Task: estimate the WC result for Mo1 Nb1 Si4 in #12.
Answer: N(E) within ~0.2 eV of EF 0.284 states/eV per atom

Q: What does PBEsol give for As1 Ga4 N3 in #156 (uniaxial strain ε = +3% along [1-100])?
A: The N(E) within ~0.2 eV of EF is 0.107 states/eV per atom, the E(ε) − E(0) is 5.523 meV/atom and the uniaxial stress σ (positive in tension) is 4.672 GPa.

Q: What does LDA give for Ta2RuNi in P4/mmm?
A: The N(E) within ~0.2 eV of EF is 0.812 states/eV per atom and the average vF is 5.143 10⁵ m/s.

Task: estimate the HLE17 result for C1 Ga2 Ti6 in #225.
Answer: N(E) within ~0.2 eV of EF 0.546 states/eV per atom, spin polarisation near the Fermi level -15.87 % and max. atomic spin moment ms 0.911 μB

Task: estimate the r2SCAN result for Ni4 Sn1 Zr1 in #216.
Answer: N(E) within ~0.2 eV of EF 0.888 states/eV per atom, direction-averaged Drude plasma frequency 2.326 eV and ⟨ρλ⟩ (orientational average) 16.66 10⁻¹⁶ Ω m²

Q: What does rev-vdW-DF2 give for C3 Ti1 V1 W1 in #156 ((10-10) biaxial strain, ε = +0.5%)?
A: The N(E) within ~0.2 eV of EF is 0.484 states/eV per atom.

Task: estimate the vdW-DF2 result for Hf2 Pt1 Si2 in #71.
Answer: N(E) within ~0.2 eV of EF 0.550 states/eV per atom

Task: estimate the HSE06 result for Al4 Cu3 Pt1 in #123.
Answer: N(E) within ~0.2 eV of EF 0.204 states/eV per atom

Q: What does r²SCAN+D3(BJ) give for C1 Si1 W2 in #26?
A: The N(E) within ~0.2 eV of EF is 0.385 states/eV per atom.

Task: estimate the r2SCAN result for SrAg2GaSn in I4mm.
Answer: N(E) within ~0.2 eV of EF 0.409 states/eV per atom, direction-averaged Drude plasma frequency 5.476 eV, intraband plasma energy for polarisation parallel to the basal plane 4.867 eV, intraband plasma frequency ωp (E ∥ c) 6.526 eV, ⟨ρλ⟩ (orientational average) 14.28 10⁻¹⁶ Ω m² and ρ0λ within the basal plane 16.47 10⁻¹⁶ Ω m²

Q: What does vdW-DF-cx give for Ir1 Rh1 Si2 Zn4 in #187?
A: The N(E) within ~0.2 eV of EF is 0.186 states/eV per atom.

Q: What does LDA give for Ag1 Al1 In1 Mg1 in #8 (in the unit cell of MgAgInGa)?
A: The N(E) within ~0.2 eV of EF is 0.257 states/eV per atom and the average vF is 10.50 10⁵ m/s.